Computed values

CsCo2Al9 (P6/mmm, No. 191), H_i center / r2SCAN / binding energy of a single interstitial H atom: 0.37 eV / volume occupied by a single inserted H atom: 3.2 Å³ / M_tot(host cell + one H atom) − M_tot(host cell): 0.00 μ_B
MnCo3 (Fm-3m, No. 225), H_i center / r2SCAN / binding energy of a single interstitial H atom: -0.51 eV / volume occupied by a single inserted H atom: 2.9 Å³ / M_tot(host cell + one H atom) − M_tot(host cell): -0.33 μ_B / decrease in total magnetic moment on adding one H atom: 0.33 μ_B
Co4Si (P-1), interstitial H / r2SCAN / binding energy of a single interstitial H atom: -0.07 eV / volume occupied by a single inserted H atom: 2.0 Å³ / M_tot(host cell + one H atom) − M_tot(host cell): -0.73 μ_B / decrease in total magnetic moment on adding one H atom: 0.73 μ_B
TaMo7N12 (Cm), interstitial H / r2SCAN (remark: in a cell of 20 atoms) / binding energy of a single interstitial H atom: 0.90 eV / volume occupied by a single inserted H atom: 1.7 Å³
FeNi24Ga4Si3 (Pm-3m, No. 221), H_i center / r2SCAN / binding energy of a single interstitial H atom: 0.15 eV / volume occupied by a single inserted H atom: 2.0 Å³ / M_tot(host cell + one H atom) − M_tot(host cell): -1.03 μ_B / decrease in total magnetic moment on adding one H atom: 1.03 μ_B
Mo3Ge2Si4 (Immm), interstitial H / r2SCAN / binding energy of a single interstitial H atom: -1.15 eV / volume occupied by a single inserted H atom: 3.3 Å³ / M_tot(host cell + one H atom) − M_tot(host cell): 0.00 μ_B
Pt3GaGe5 (Imm2, No. 44), H_i center / r2SCAN / binding energy of a single interstitial H atom: -1.12 eV / volume occupied by a single inserted H atom: 8.0 Å³ / M_tot(host cell + one H atom) − M_tot(host cell): 0.00 μ_B
VReSi4 (Cmmm, No. 65), H_i center / r2SCAN / binding energy of a single interstitial H atom: -1.57 eV / volume occupied by a single inserted H atom: 3.3 Å³ / M_tot(host cell + one H atom) − M_tot(host cell): 0.00 μ_B
Pb3Bi4Te6 (R-3m, No. 166), H_i center / r2SCAN+rVV10 / binding energy of a single interstitial H atom: -1.05 eV / volume occupied by a single inserted H atom: 16.3 Å³ / M_tot(host cell + one H atom) − M_tot(host cell): 0.00 μ_B
BeMoN2 (R3m), interstitial H / r2SCAN (remark: may include the filling of a band) / binding energy of a single interstitial H atom: -2.28 eV
Pr5Pt2Bi (I4/mcm), interstitial H / PBEsol (remark: 4f moments left out) / binding energy of a single interstitial H atom: 0.93 eV / volume occupied by a single inserted H atom: 3.9 Å³ / M_tot(host cell + one H atom) − M_tot(host cell): 0.00 μ_B
Dy3NiPd (C2/m, No. 12), H_i center / r2SCAN (remark: 4f moments left out) / binding energy of a single interstitial H atom: 1.01 eV / volume occupied by a single inserted H atom: 2.1 Å³ / M_tot(host cell + one H atom) − M_tot(host cell): -0.74 μ_B
LaTi6N9 (P-31m, No. 162), H_i center / r2SCAN (remark: may include the filling of a band) / binding energy of a single interstitial H atom: 0.04 eV
BeGa2SnAs4 (I-4, No. 82), H_i center / r2SCAN (remark: may include the filling of a band) / binding energy of a single interstitial H atom: -1.75 eV
Dy6Ni16Si7 (Fm-3m, No. 225), H_i center / r2SCAN (remark: 4f moments left out) / binding energy of a single interstitial H atom: 1.38 eV / volume occupied by a single inserted H atom: -0.9 Å³ / M_tot(host cell + one H atom) − M_tot(host cell): 0.00 μ_B
ReFeP (Pnma, No. 62), H_i center / r2SCAN / binding energy of a single interstitial H atom: -1.46 eV / volume occupied by a single inserted H atom: 2.8 Å³ / M_tot(host cell + one H atom) − M_tot(host cell): 0.00 μ_B
fluorite-type CoSi2, H_i center / PBEsol / binding energy of a single interstitial H atom: -0.65 eV / volume occupied by a single inserted H atom: 2.8 Å³ / M_tot(host cell + one H atom) − M_tot(host cell): 0.00 μ_B
Ta2WC3 (P6_3/mmc, No. 194), H_i center / r2SCAN / binding energy of a single interstitial H atom: -1.48 eV / volume occupied by a single inserted H atom: 2.5 Å³ / M_tot(host cell + one H atom) − M_tot(host cell): 0.00 μ_B
NiB (Cmcm), interstitial H / r2SCAN / binding energy of a single interstitial H atom: -1.57 eV / volume occupied by a single inserted H atom: 3.5 Å³ / M_tot(host cell + one H atom) − M_tot(host cell): 0.00 μ_B
LuNiAl4 (Cmcm, No. 63), H_i center / r2SCAN / binding energy of a single interstitial H atom: -0.33 eV / volume occupied by a single inserted H atom: 1.9 Å³ / M_tot(host cell + one H atom) − M_tot(host cell): 0.00 μ_B
Tc9Al8Ge10 (I4mm), interstitial H / r2SCAN / binding energy of a single interstitial H atom: -1.09 eV / volume occupied by a single inserted H atom: 3.4 Å³ / M_tot(host cell + one H atom) − M_tot(host cell): 0.00 μ_B
Ni2Pd2Pt5 (I4/mmm), interstitial H / r2SCAN / binding energy of a single interstitial H atom: 0.05 eV / volume occupied by a single inserted H atom: 3.5 Å³ / M_tot(host cell + one H atom) − M_tot(host cell): -1.13 μ_B / decrease in total magnetic moment on adding one H atom: 1.13 μ_B
HfSiO4 (I4_1/amd, No. 141), H_i center / r2SCAN / binding energy of a single interstitial H atom: -3.33 eV / volume occupied by a single inserted H atom: 2.2 Å³ / M_tot(host cell + one H atom) − M_tot(host cell): 1 μ_B
Lu3Co (Pnma, No. 62), H_i center / r2SCAN / binding energy of a single interstitial H atom: 0.95 eV / volume occupied by a single inserted H atom: 2.4 Å³ / M_tot(host cell + one H atom) − M_tot(host cell): 0.04 μ_B
YCo4Al (Cmmm, No. 65), H_i center / r2SCAN / binding energy of a single interstitial H atom: 0.24 eV / volume occupied by a single inserted H atom: 2.5 Å³ / M_tot(host cell + one H atom) − M_tot(host cell): 0.09 μ_B / decrease in total magnetic moment on adding one H atom: -0.09 μ_B
W2Be3Si (Cmcm, No. 63), H_i center / r2SCAN / binding energy of a single interstitial H atom: -1.30 eV / volume occupied by a single inserted H atom: 2.9 Å³ / M_tot(host cell + one H atom) − M_tot(host cell): 0.00 μ_B
In5Te6 (C2/m, No. 12), H_i center / r2SCAN+rVV10 / binding energy of a single interstitial H atom: -0.85 eV / volume occupied by a single inserted H atom: 8.2 Å³ / M_tot(host cell + one H atom) − M_tot(host cell): 0.00 μ_B
YAlO3 perovskite, H_i center / r2SCAN / binding energy of a single interstitial H atom: -3.48 eV / volume occupied by a single inserted H atom: 3.4 Å³ / M_tot(host cell + one H atom) − M_tot(host cell): 1 μ_B
α-PdSn2, H_i center / r2SCAN / binding energy of a single interstitial H atom: -0.85 eV / volume occupied by a single inserted H atom: 9.0 Å³ / M_tot(host cell + one H atom) − M_tot(host cell): 0.00 μ_B
Zn2SnGeP4 (I-4), interstitial H / r2SCAN (remark: may include the filling of a band) / binding energy of a single interstitial H atom: -1.67 eV
W31N48 (Amm2, No. 38), H_i center / r2SCAN / binding energy of a single interstitial H atom: 1.04 eV / volume occupied by a single inserted H atom: 0.9 Å³ / M_tot(host cell + one H atom) − M_tot(host cell): -0.68 μ_B
Li3Ti8N12 (Cmmm, No. 65), H_i center / r2SCAN / binding energy of a single interstitial H atom: 1.62 eV / volume occupied by a single inserted H atom: 2.0 Å³ / M_tot(host cell + one H atom) − M_tot(host cell): 0.00 μ_B